| crystal | space group | system | theory | result |
|---|---|---|---|---|
| rhombohedral La2MgMnO6 | R-3 | gap: HSE06, wavelength: 193, thickness: 500 | an independent-particle absorption spectrum (r²SCAN+U, shifted to HSE06's gap) | calculated optical absorption edge minus bandgap 0.26 eV; refractive index at 193 nm 2.58; optical anisotropy Δn (193 nm) 0.146 |
| rhombohedral NaTaN2 | R-3m | gap: HSE06, wavelength: 589, thickness: 500 | an independent-particle absorption spectrum (r²SCAN, shifted to HSE06's gap) | calculated optical absorption edge minus bandgap 0.65 eV; refractive index at 589 nm 2.94; optical anisotropy Δn (589 nm) 0.754 |
| monoclinic KSbB2O6 | Cc | gap: HSE06, wavelength: 589, thickness: 500 | an independent-particle absorption spectrum (r²SCAN, shifted to HSE06's gap) | calculated optical absorption edge minus bandgap 0.57 eV; refractive index at 589 nm 1.68; optical anisotropy Δn (589 nm) 0.085 |
| tetragonal MgGa2SnAs4 | I-42m | gap: HSE06, wavelength: 589, thickness: 500 | an independent-particle absorption spectrum (r²SCAN, shifted to HSE06's gap) | calculated optical absorption edge minus bandgap 0.07 eV; refractive index at 589 nm 3.76; optical anisotropy Δn (589 nm) 0.077 |
| Zn2Te3O8 | C2/c | gap: HSE06, wavelength: 589, thickness: 500 | an independent-particle absorption spectrum (r²SCAN, shifted to HSE06's gap) | calculated optical absorption edge minus bandgap 0.00 eV; refractive index at 589 nm 2.03; optical anisotropy Δn (589 nm) 0.152 |
| tetragonal AgIn5Te8 | P-42m | gap: HSE06, wavelength: 589, thickness: 500 | an independent-particle absorption spectrum (r²SCAN+rVV10, shifted to HSE06's gap) | calculated optical absorption edge minus bandgap 0.09 eV; refractive index at 589 nm 3.50; optical anisotropy Δn (589 nm) 0.300 |
| tetragonal ordered BeTe0.6Se0.4 | I-4m2 | - | an independent-particle absorption spectrum (r²SCAN, shifted to HSE06's gap) | calculated optical absorption edge minus bandgap 1.29 eV; optical anisotropy Δn (589 nm) 0.014; refractive index at 589 nm 2.65 |
| KCuS | Pnma | gap: HSE06, wavelength: 589, thickness: 500 | an independent-particle absorption spectrum (r²SCAN+rVV10, shifted to HSE06's gap) | calculated optical absorption edge minus bandgap 0.04 eV; refractive index at 589 nm 2.07; optical anisotropy Δn (589 nm) 0.490 |